Q: What does ωB97M-V/C-PCM//B3LYP-D4 give for the process H$_2$O$_2$ + Sn(OH)$_3$(OIn(OH)$_2$(H$_2$O)) → Sn(OH)$_3$(OOH) + In(OH)$_3$(H$_2$O) in the aqueous phase (1 M undissociated species in pure water, implicit solvent only) (remark: checked against only a few measurements)?
A: The Δ$_r$G(25 °C) is 23.8 kJ mol⁻¹.

Task: estimate the PBE0-D3(BJ)/SMD//B3LYP-D4 result for the aq. reaction yielding SiH$_3$(NH$_2$) + P(O)(OH)$_2$(OB(OH)$_2$) from H$_3$PO$_4$ + B(OH)$_2$(NHSiH$_3$) (1 M undissociated species in pure water, implicit solvent only) (remark: checked against only a few measurements).
Answer: Δ$_r$G(25 °C) -6.6 kJ mol⁻¹

Q: What does ωB97M-V/C-PCM//B3LYP-D4 give for the solution-phase reaction HF + SiF(OH)(OSiH$_3$)$_2$ → SiH$_3$(OH) + SiF$_2$(OH)(OSiH$_3$) (solvent: water) (1 M undissociated species in pure water, implicit solvent only) (remark: checked against only a few measurements)?
A: The Δ$_r$G(25 °C) is -19.5 kJ mol⁻¹.

Task: estimate the r2SCAN-D4/SMD//B3LYP-D4 result for the aqueous reaction HF + Si(OSiH3)3(NHSiH3) → SiF(OSiH3)3 + SiH3(NH2) (undissociated molecules at 1 mol/L in pure water, no explicit solvent) (remark: checked against only a few measurements; the continuum hydrates HF too weakly).
Answer: Δ$_r$G(25 °C) -71.6 kJ mol⁻¹

Task: estimate the LC-ωPBE-D3(BJ)/SMD//B3LYP-D4 result for the solution-phase reaction Si(OH)$_3$(CH$_3$) + HF → CH$_4$ + SiF(OH)$_3$ (solvent: water) (1 M undissociated species in pure water, implicit solvent only) (remark: checked against only a few measurements; the continuum hydrates HF too weakly).
Answer: Δ$_r$G(25 °C) -127.5 kJ mol⁻¹

Task: estimate the DLPNO-CCSD(T)/CBS//B3LYP-D4 plus ωB97M-V/SMD solvation result for the process H$_2$O + Ta(O)(OH)$_2$(NHTa(O)(OH)$_2$) → Ta(O)(OH)$_2$(NH$_2$) + Ta(O)(OH)$_3$ in the aqueous phase (1 M undissociated species in pure water, implicit solvent only) (remark: checked against only a few measurements).
Answer: Δ$_r$G(25 °C) -52.6 kJ mol⁻¹

Task: estimate the DLPNO-CCSD(T)/CBS//B3LYP-D4 plus ωB97M-V/SMD solvation result for the process HCl + Sn(OH)$_3$(OGa(OH)$_2$(H$_2$O)) → Ga(OH)$_3$(H$_2$O) + SnCl(OH)$_3$ in the aqueous phase (1 M undissociated species in pure water, implicit solvent only) (remark: checked against only a few measurements).
Answer: Δ$_r$G(25 °C) -53.6 kJ mol⁻¹

Task: estimate the PBE0-D3(BJ)/SMD//B3LYP-D4 result for the step SiF$_3$(N(SiH$_3$)$_2$) + NH$_2$OH → SiF$_3$(ONH$_2$) + SiH$_3$(NHSiH$_3$) in aqueous medium (1 M undissociated species in pure water, implicit solvent only) (remark: checked against only a few measurements).
Answer: Δ$_r$G(25 °C) -16.4 kJ mol⁻¹

Q: What does LC-ωPBE-D3(BJ)/SMD//B3LYP-D4 give for H$_2$SO$_4$ + W(O)$_2$(OH)(OW(O)$_2$(OH)) → W(O)$_2$(OH)(OS(O)$_2$(OH)) + W(O)$_2$(OH)$_2$ (aqueous phase) (1 M undissociated species in pure water, implicit solvent only) (remark: checked against only a few measurements)?
A: The Δ$_r$G(25 °C) is 26.7 kJ mol⁻¹.

Task: estimate the LC-ωPBE-D3(BJ)/SMD//B3LYP-D4 result for the solution-phase reaction SiF$_3$(NHSiH$_3$) + H$_2$O → SiH$_3$(NH$_2$) + SiF$_3$(OH) (solvent: water) (1 M undissociated species in pure water, implicit solvent only) (remark: checked against only a few measurements).
Answer: Δ$_r$G(25 °C) -26.5 kJ mol⁻¹

Q: What does ωB97M-V/SMD//B3LYP-D4 give for the solution-phase reaction Br$_2$ + GaCl$_2$(AsH$_2$)(H$_2$O) → AsH$_2$Br + GaBrCl$_2$(H$_2$O) (solvent: water) (1 M undissociated species in pure water, implicit solvent only) (remark: checked against only a few measurements)?
A: The Δ$_r$G(25 °C) is -205.1 kJ mol⁻¹ and the electronic energy difference ΔE$_{el}$ (products minus reactants) is -205.1 kJ mol⁻¹.

Task: estimate the r2SCAN-D4/SMD//B3LYP-D4 result for the solution-phase reaction H$_2$O + Si(OSiH$_3$)$_4$ → SiH$_3$(OH) + Si(OH)(OSiH$_3$)$_3$ (solvent: water) (1 M undissociated species in pure water, implicit solvent only) (remark: checked against only a few measurements).
Answer: Δ$_r$G(25 °C) 7.2 kJ mol⁻¹

Q: What does ωB97M-V/C-PCM//B3LYP-D4 give for the reaction H$_2$O + [Si(OH)$_3$(BH$_3$)]⁻ = Si(OH)$_4$ + [BH$_4$]⁻ (aqueous, as written) (1 M undissociated species in pure water, implicit solvent only) (remark: checked against only a few measurements)?
A: The Δ$_r$G(25 °C) is -110.5 kJ mol⁻¹.

Task: estimate the DLPNO-CCSD(T)/CBS//B3LYP-D4 plus ωB97M-V/SMD solvation result for the aqueous reaction H2O + In(OH)2(OIn(OH)2(H2O))(H2O) → In(OH)3(H2O) + In(OH)3(H2O) (1 M undissociated species in pure water, implicit solvent only) (remark: checked against only a few measurements).
Answer: Δ$_r$G(25 °C) 29.2 kJ mol⁻¹

Q: What does LC-ωPBE-D3(BJ)/SMD//B3LYP-D4 give for the solution-phase reaction Cl$_2$ + In(OH)$_2$(PH$_2$)(H$_2$O) → PH$_2$Cl + InCl(OH)$_2$(H$_2$O) (solvent: water) (1 M undissociated species in pure water, implicit solvent only) (remark: checked against only a few measurements)?
A: The Δ$_r$G(25 °C) is -257.5 kJ mol⁻¹.

Q: What does ωB97M-V/C-PCM//B3LYP-D4 give for the solution-phase reaction H$_2$O + In(OH)$_2$(NH$_2$)(H$_2$O) → NH$_3$ + In(OH)$_3$(H$_2$O) (solvent: water) (1 M undissociated species in pure water, implicit solvent only) (remark: checked against only a few measurements)?
A: The Δ$_r$G(25 °C) is 35.2 kJ mol⁻¹.

Task: estimate the LC-ωPBE-D3(BJ)/SMD//B3LYP-D4 result for the solution-phase reaction H$_2$O + Si(OH)$_2$(GeH$_3$)$_2$ → Si(OH)$_3$(GeH$_3$) + GeH$_4$ (solvent: water) (1 M undissociated species in pure water, implicit solvent only) (remark: checked against only a few measurements).
Answer: Δ$_r$G(25 °C) -100.9 kJ mol⁻¹

Task: estimate the LC-ωPBE-D3(BJ)/SMD//B3LYP-D4 result for the solution-phase reaction HF + SiH$_3$(OH) → SiH$_3$F + H$_2$O (solvent: water) (1 M undissociated species in pure water, implicit solvent only) (remark: checked against only a few measurements; the continuum hydrates HF too weakly).
Answer: Δ$_r$G(25 °C) -31.3 kJ mol⁻¹

Q: What does PBE0-D3(BJ)/SMD//B3LYP-D4 give for the solution-phase reaction H$_2$O$_2$ + SiCl(SiH$_3$)$_3$ → HCl + Si(OOH)(SiH$_3$)$_3$ (solvent: water) (1 M undissociated species in pure water, implicit solvent only) (remark: checked against only a few measurements)?
A: The Δ$_r$G(25 °C) is 42.6 kJ mol⁻¹.

Q: What does DLPNO-CCSD(T)/CBS//B3LYP-D4 plus ωB97M-V/SMD solvation give for the solution-phase reaction HF + Si(NH$_2$)$_2$(NHSiH$_3$)$_2$ → NH$_3$ + SiF(NH$_2$)(NHSiH$_3$)$_2$ (solvent: water) (1 M undissociated species in pure water, implicit solvent only) (remark: checked against only a few measurements; the continuum hydrates HF too weakly)?
A: The Δ$_r$G(25 °C) is -91.0 kJ mol⁻¹.

Task: estimate the ωB97M-V/C-PCM//B3LYP-D4 result for the solution-phase reaction HCl + Ge(OH)$_2$(GeH$_3$)$_2$ → GeH$_4$ + GeCl(OH)$_2$(GeH$_3$) (solvent: water) (1 M undissociated species in pure water, implicit solvent only) (remark: checked against only a few measurements).
Answer: Δ$_r$G(25 °C) -59.6 kJ mol⁻¹

Task: estimate the ωB97M-V/SMD//B3LYP-D4 result for the aqueous reaction H2O2 + Hf(OH)3(OHfF(OH)2) → HfF(OH)2(OOH) + Hf(OH)4 (undissociated molecules at 1 mol/L in pure water, no explicit solvent) (remark: checked against only a few measurements).
Answer: Δ$_r$G(25 °C) 3.7 kJ mol⁻¹ and electronic energy difference ΔE$_{el}$ (products minus reactants) 18.0 kJ mol⁻¹

Q: What does ωB97M-V/SMD//B3LYP-D4 give for the step SiF$_3$(N(SiH$_3$)$_2$) + H$_2$O$_2$ → SiF$_3$(OOH) + SiH$_3$(NHSiH$_3$) in aqueous medium (1 M undissociated species in pure water, implicit solvent only) (remark: checked against only a few measurements)?
A: The Δ$_r$G(25 °C) is 2.9 kJ mol⁻¹ and the electronic energy difference ΔE$_{el}$ (products minus reactants) is 9.8 kJ mol⁻¹.

Q: What does LC-ωPBE-D3(BJ)/SMD//B3LYP-D4 give for the aqueous reaction H2O + H6O10Si6 (SMILES O[Si]12O[SiH]3O[SiH]4O[SiH](O3)O[SiH](O[SiH](O4)O1)O2) → H8O11Si6 (SMILES O[SiH]1O[SiH]2O[SiH](O1)O[SiH]1O[SiH](O2)O[Si](O)(O)O1) (1 M undissociated species in pure water, implicit solvent only) (remark: checked against only a few measurements)?
A: The Δ$_r$G(25 °C) is 16.9 kJ mol⁻¹.

Q: What does LC-ωPBE-D3(BJ)/SMD//B3LYP-D4 give for the solution-phase reaction Br$_2$ + GaCl$_2$(SbH$_2$)(H$_2$O) → SbH$_2$Br + GaBrCl$_2$(H$_2$O) (solvent: water) (1 M undissociated species in pure water, implicit solvent only) (remark: checked against only a few measurements)?
A: The Δ$_r$G(25 °C) is -247.2 kJ mol⁻¹.

Q: What does ωB97M-V/C-PCM//B3LYP-D4 give for the aqueous reaction CH3COOH + Si(CH3)3(OSi(OH)3) → Si(CH3)3(OC(O)(CH3)) + Si(OH)4 (undissociated molecules at 1 mol/L in pure water, no explicit solvent) (remark: checked against only a few measurements)?
A: The Δ$_r$G(25 °C) is 18.7 kJ mol⁻¹.

Q: What does PBE0-D3(BJ)/SMD//B3LYP-D4 give for the aqueous reaction HF + [BF3(OH)]⁻ → [BF4]⁻ + H2O (1 M undissociated species in pure water, implicit solvent only) (remark: ωB97M-V favors borates' fluorination far too much, to judge by measurements; the continuum hydrates HF too weakly)?
A: The Δ$_r$G(25 °C) is -49.4 kJ mol⁻¹.

Task: estimate the LC-ωPBE-D3(BJ)/SMD//B3LYP-D4 result for the solution-phase reaction H$_2$O + SiCl(OH)$_2$(OSiH$_3$) → HCl + Si(OH)$_3$(OSiH$_3$) (solvent: water) (1 M undissociated species in pure water, implicit solvent only) (remark: checked against only a few measurements).
Answer: Δ$_r$G(25 °C) -9.4 kJ mol⁻¹

Task: estimate the r2SCAN-D4/SMD//B3LYP-D4 result for the step Si(OH)$_3$(OB(OH)$_2$) + H$_2$O$_2$ → B(OH)$_2$(OOH) + Si(OH)$_4$ in aqueous medium (1 M undissociated species in pure water, implicit solvent only) (remark: checked against only a few measurements).
Answer: Δ$_r$G(25 °C) 2.5 kJ mol⁻¹

Q: What does LC-ωPBE-D3(BJ)/SMD//B3LYP-D4 give for the aqueous reaction SiF(OSiH3)3 + NH3 → SiF(NH2)(OSiH3)2 + SiH3(OH) (undissociated molecules at 1 mol/L in pure water, no explicit solvent) (remark: checked against only a few measurements)?
A: The Δ$_r$G(25 °C) is 42.5 kJ mol⁻¹.

Task: estimate the r2SCAN-D4/SMD//B3LYP-D4 result for the solution-phase reaction HF + Ge(OH)(SiH$_3$)$_3$ → GeF(OH)(SiH$_3$)$_2$ + SiH$_4$ (solvent: water) (1 M undissociated species in pure water, implicit solvent only) (remark: checked against only a few measurements; the continuum hydrates HF too weakly).
Answer: Δ$_r$G(25 °C) -54.2 kJ mol⁻¹

Q: What does ωB97M-V/SMD//B3LYP-D4 give for the process H$_2$O + Hf(NH$_2$)$_3$(NHHf(NH$_2$)$_3$) → Hf(NH$_2$)$_4$ + Hf(OH)(NH$_2$)$_3$ in the aqueous phase (1 M undissociated species in pure water, implicit solvent only) (remark: checked against only a few measurements)?
A: The Δ$_r$G(25 °C) is -55.7 kJ mol⁻¹ and the electronic energy difference ΔE$_{el}$ (products minus reactants) is -48.3 kJ mol⁻¹.